{"compound": "CrBr3", "space_group": "R-3", "system": "sheet, 3 layers", "method": "LDA", "ionization potential [eV]": 6.4}